Calculated properties

compound, space group, case, functional, result
rhombohedral cesium hexafluorobismuthate (CsBiF₆), R-3, "(11-20) face, t_film = 4.0 Å", HSE06@PBE, calculated energy gap 5.7 eV
LiB2C4, Amm2, -, PBEsol+D3, "near-Fermi-level density of states (DOS, window half-width ≈ 0.2 eV) 0.218 states/eV per atom"